DFT results

TiCoCuIn (F-43m) / r2SCAN / interband imaginary permittivity ε″ at 0.5 eV: 54 / interband imaginary permittivity ε″ at 0.75 eV: 50 / interband imaginary permittivity ε″ at 1 eV: 37 / interband imaginary permittivity ε″ at 1.25 eV: 28 / interband imaginary permittivity ε″ at 1.5 eV: 24 / interband imaginary permittivity ε″ at 2 eV: 14
SbAs$_2$ (C2/m) / r²SCAN+rVV10 / interband imaginary permittivity ε″ at 3 eV: 14 / interband imaginary permittivity ε″ at 5 eV: 12
Mg$_6$In$_5$Al (Immm) / r2SCAN / interband imaginary permittivity ε″ at 0.5 eV: 25 / interband imaginary permittivity ε″ at 0.75 eV: 9.9 / interband imaginary permittivity ε″ at 1 eV: 10 / interband imaginary permittivity ε″ at 1.25 eV: 41 / interband imaginary permittivity ε″ at 1.5 eV: 22 / interband imaginary permittivity ε″ at 2 eV: 32
AgZnIn2 (R-3m) / r2SCAN / interband imaginary permittivity ε″ at 0.5 eV: 103 / interband imaginary permittivity ε″ at 0.75 eV: 76 / interband imaginary permittivity ε″ at 1 eV: 50 / interband imaginary permittivity ε″ at 1.25 eV: 40 / interband imaginary permittivity ε″ at 1.5 eV: 27 / interband imaginary permittivity ε″ at 2 eV: 20
ScTa4C5 (R-3m) / r2SCAN / interband imaginary permittivity ε″ at 3 eV: 9.1 / interband imaginary permittivity ε″ at 5 eV: 13
Y$_2$Rh$_6$P (Fm-3m) / r2SCAN / interband imaginary permittivity ε″ at 3 eV: 13 / interband imaginary permittivity ε″ at 5 eV: 10
LaRuSn$_3$ (I4mm) / r2SCAN / interband imaginary permittivity ε″ at 3 eV: 14 / interband imaginary permittivity ε″ at 5 eV: 9.9
HfNiZn$_2$ (Cmcm) / r2SCAN / interband imaginary permittivity ε″ at 0.5 eV: 77 / interband imaginary permittivity ε″ at 0.75 eV: 53 / interband imaginary permittivity ε″ at 1 eV: 34 / interband imaginary permittivity ε″ at 1.25 eV: 28 / interband imaginary permittivity ε″ at 1.5 eV: 21 / interband imaginary permittivity ε″ at 2 eV: 13
ordered Zr$_{0.5}$Ti$_{0.5}$In (P4/mmm) / r2SCAN / interband imaginary permittivity ε″ at 0.5 eV: 37 / interband imaginary permittivity ε″ at 0.75 eV: 35 / interband imaginary permittivity ε″ at 1 eV: 35 / interband imaginary permittivity ε″ at 1.25 eV: 27 / interband imaginary permittivity ε″ at 1.5 eV: 19 / interband imaginary permittivity ε″ at 2 eV: 16
ScHf$_3$Ir$_4$ (Pmmm) / r2SCAN / interband imaginary permittivity ε″ at 0.5 eV: 33 / interband imaginary permittivity ε″ at 0.75 eV: 27 / interband imaginary permittivity ε″ at 1 eV: 21 / interband imaginary permittivity ε″ at 1.25 eV: 18 / interband imaginary permittivity ε″ at 1.5 eV: 17 / interband imaginary permittivity ε″ at 2 eV: 20
Hf$_2$Ni$_9$Sn (P4/mmm) / r2SCAN / interband imaginary permittivity ε″ at 0.5 eV: 15 / interband imaginary permittivity ε″ at 0.75 eV: 26 / interband imaginary permittivity ε″ at 1 eV: 52 / interband imaginary permittivity ε″ at 1.25 eV: 40 / interband imaginary permittivity ε″ at 1.5 eV: 50 / interband imaginary permittivity ε″ at 2 eV: 31
Y5InTe4 (I4/m) / r²SCAN+rVV10 / interband imaginary permittivity ε″ at 0.5 eV: 22 / interband imaginary permittivity ε″ at 0.75 eV: 9.3 / interband imaginary permittivity ε″ at 1 eV: 7.4 / interband imaginary permittivity ε″ at 1.25 eV: 12 / interband imaginary permittivity ε″ at 1.5 eV: 12 / interband imaginary permittivity ε″ at 2 eV: 9.6